formula; system; theory; remark; Ga 1s binding energy shift in the initial-state approximation, relative to the Ga mean in the pristine film [eV]; initial-state gallium 1s core-electron binding energy minus that of the same atom without the defect [eV]
low-density amorphous structure of InGaZnO4 at 5.53 grams per cubic centimetre; "Ga atom (neighbours O at 1.84, 1.86, 1.86 and 1.87 Å; nearest metal In at 3.01 Å; 2.39 Å from the defect) at interstitial H (charge +1; as a hydroxyl; nearest metals Ga at 2.4 Å, Ga at 2.5 Å, In at 2.7 Å, Ga at 2.8 Å and In at 3.5 Å)"; r2SCAN; "not checked against measurements; a learned potential made the glass; without the cell's charged background, about 0.2 eV higher per unit of positive charge; with the core hole its sign may differ"; 0.38; 0.41